DFT results

compound & space group & case & method & remark & result \\
\hline
chalcopyrite AgAlTe$_2$ & - & - & DFT-r2SCAN & - & electron-phonon contribution to the band gap temperature coefficient at room temperature (fixed lattice) -0.23 meV/K; electron-phonon zero-point renormalization of the band gap (fixed lattice) -41 meV; phonon-induced band gap shift at room temperature (fixed lattice, including zero-point motion) -90 meV \\
SrP & #189 & - & r2SCAN+rVV10 and r2SCAN & - & electron polaron coupling constant α 0.839; electron-polaron binding energy E$_b$ 27 meV; electron-polaron mass m$_{pol}$ 0.38 m₀; hole Fröhlich parameter α$_h$ 1.03; E$_{bind}$ of the hole polaron 32 meV; m* (hole polaron) 0.74 m₀ \\
MoCr$_2$Si$_6$ & #21 & at 300 K & DFT-r2SCAN & - & phononic part of the thermal conductivity 19 W/m-K; isotopically pure κ$_{ph}$ 20 W/m-K; lattice thermal conductivity at a grain size of 100 nm 12 W/m-K; phonon thermal diffusivity 6.9 mm²/s; volumetric heat capacity at constant volume 2.79 MJ/(m³ K); heat-capacity-weighted anharmonic linewidth (% of frequency) 0.41 \\
K2Hf2O5 & Pnna & - & DFT-r2SCAN & - & average second-order on-site IFC of K atoms 53 N/m; average second-order on-site IFC of Hf atoms 391 N/m; average second-order on-site IFC of O atoms 188 N/m \\
cubic perovskite RbPbCl$_3$ & - & conduction electrons & r2SCAN + spin-orbit coupling & - & (S²σ/τ)_max at T = 900 K subject to abs(S) ≥ 100 μV/K 9.5 ×10¹⁰ W/(m K² s) \\
Cu$_2$GaAlS$_4$ & #121 & - & DFT-r2SCAN & - & average phonon frequency of the Cu atoms 120 cm-1; average phonon frequency of the Ga atoms 178 cm-1; average phonon frequency of the Al atoms 322 cm-1; average phonon frequency of the S atoms 284 cm-1 \\
Na$_2$AuSb & #63 & p-type carriers & r2SCAN + spin-orbit coupling & The undoped crystal's own electrons and holes change the coefficient by 10 μV/K or more up to 10¹⁹ per cm³ at 600 K and up to 10¹⁹ at 900 K, and the second set's often at heavier doping and lower temperature too. Those values, of which some even have their sign reversed, hang on the gap, and on giving electrons and holes the same relaxation time. r2SCAN usually makes a gap too narrow. HSE06 gives these bands a gap of 0.53 eV & thermopower S with 1e+18 carriers/cm³ at 600 K 156 uV/K; thermopower S with 1e+19 carriers/cm³ at 600 K 396 uV/K; thermopower S with 1e+20 carriers/cm³ at 600 K 222 uV/K; thermopower S with 1e+21 carriers/cm³ at 600 K 73 uV/K \\
Mn$_5$Ge$_3$ & #193 & - & DFT-r2SCAN & - & temperature derivative of thermal pressure in the a direction at room temperature 4.6 MPa/K; thermal pressure coefficient along the b axis at room temperature 4.6 MPa/K; thermal pressure slope ∂P$_{th}$/∂T along c at room temperature 6.7 MPa/K \\